DFT results

[DFT (r2SCAN)] HfGeS3 [Pnma]: shear modulus G = 13 GPa, Young's modulus = 32 GPa
[DFT (r2SCAN)] Cr3 F10 H1 Li13 Mn2 Si10 [P4mm, tetragonal]: shear modulus G = 67 GPa, Young's modulus = 162 GPa
[DFT (r2SCAN)] N4 Y3 Zn2 [R-3m, rhombohedral]: shear modulus G = 105 GPa, Young's modulus = 257 GPa
[r²SCAN+rVV10] Lu1 Te1 [P63/mmc, hexagonal]: shear modulus G = 31 GPa, Young's modulus = 82 GPa
[DFT (r2SCAN)] KZr5N6 [P-3m1]: shear modulus G = 106 GPa, Young's modulus = 267 GPa
[DFT (r2SCAN)] N1 Sm1 [P63mc, hexagonal]: shear modulus G = 39 GPa, Young's modulus = 106 GPa
[DFT (r2SCAN)] Lu1 Nd1 O6 Sc2 [Pmc21, orthorhombic]: shear modulus G = 85 GPa, Young's modulus = 220 GPa
[DFT (r2SCAN)] Al2 As1 Bi3 Ga1 In1 [Cm, monoclinic]: shear modulus G = 26 GPa, Young's modulus = 66 GPa
[DFT (r2SCAN)] B3 Ru1 [P-6m2, hexagonal]: shear modulus G = 180 GPa, Young's modulus = 449 GPa
[r²SCAN+rVV10] Ag1 Au1 Sb2 Te2 [Cc, monoclinic]: shear modulus G = 22 GPa, Young's modulus = 54 GPa
[DFT (r2SCAN)] Bi1 O2 Sc2 [I4/mmm, tetragonal]: shear modulus G = 36 GPa, Young's modulus = 94 GPa
[DFT (r2SCAN)] B2 Ta1 W1 [Pmc21, orthorhombic]: shear modulus G = 202 GPa, Young's modulus = 502 GPa
[DFT (r2SCAN)] Co1 Pt1 Si1 [F-43m, cubic]: shear modulus G = 81 GPa, Young's modulus = 209 GPa
[DFT (r2SCAN)] K2 La1 Mo1 O5 [Pnma, orthorhombic]: shear modulus G = 31 GPa, Young's modulus = 83 GPa
[DFT (r2SCAN)] Au3 Ge2 P6 Si3 [I-43m, cubic]: shear modulus G = 46.9 GPa, Young's modulus = 120 GPa
[DFT (r2SCAN)] Be2 Fe2 Ga1 Ni1 [P4/mmm, tetragonal]: shear modulus G = 96 GPa, Young's modulus = 239 GPa
[r²SCAN+rVV10] HgPtTe [F-43m]: shear modulus G = 8 GPa, Young's modulus = 23 GPa
[DFT (r2SCAN)] V1 W3 [Fm-3m, cubic]: shear modulus G = 125 GPa, Young's modulus = 327 GPa
[DFT (r2SCAN)] Be1 S3 Si1 [P42/mcm, tetragonal]: shear modulus G = 36 GPa, Young's modulus = 90 GPa
[DFT (r2SCAN)] B2 TiOs [Pm-3m]: shear modulus G = 147 GPa, Young's modulus = 372 GPa